DFT results

Q: What does r2SCAN molecular dynamics give for the recoil ejection of Hf(OH) from the surface of amorphous HfO2 with 6.7 OH per nm² (kick along the outward normal to the group Hf(OH) as a whole, which has 6 Hf-O bonds to the surface and whose Hf lies 2.22 Å below the highest atom, 1.19 nm² cell at 0 K, one trajectory after a recoil of 14.71 eV) (remark: may be off, as the trajectory didn't conserve energy well; a learned potential made the glass)?
A: The gain in potential energy (at 146.52 fs) is 8.74 eV, the gain in potential energy (at 181.93 fs) is 9.30 eV, the gain in potential energy (at 214.24 fs) is 9.74 eV and the gain in potential energy (at 248.78 fs) is 10.48 eV.